DFT results

| Formula | Case | Theory | Remark | Share of the conduction band edge on W [%] | Spin splitting of the conduction band edge (minority minus majority) [eV] |
|---|---|---|---|---|---|
| W-doped InGaZnO$_{4}$ (R3m, 25% of In sites substituted, 3.1×10²¹ cm⁻³) | Ga and Zn ordered into separate layers, periodic impurities in the neutral charge state, lattice vectors from r2SCAN before doping, SOC off | r2SCAN | not checked against measurements; dopant states pin the Fermi level, so the carrier count is an estimate | 9.7 | 0.189 |
| W-doped InGaZnO$_{4}$ (R3m, 11.1% of Zn sites substituted, 1.4×10²¹ cm⁻³) | layered Ga/Zn ordering, periodically repeated neutral impurities of C$_{s}$ symmetry, r2SCAN lattice of the pure host crystal, spin-orbit coupling not included | TASK on r²SCAN geometries | not checked against measurements | 0.9 | 0.069 |
| W-substituted In$_{2}$O$_{3}$ (Ia-3, 6.25% of the In sublattice, dopant concentration 1.9×10²¹ cm⁻³) | neutral dopant in a periodic supercell, site coordinated by 6 O, undoped r2SCAN lattice parameters, site symmetry 2, without SOC | TASK on r²SCAN geometries | not checked against measurements; another form is close in energy, and other methods may prefer it | 3.1 | 0.099 |